Computed values

Pt3Sn/Pt(111) under −0.7% strain at 100 °C | RPBE energies in a Boltzmann average over cells with 0 to 3 CO | coverage of CO 0.25 ML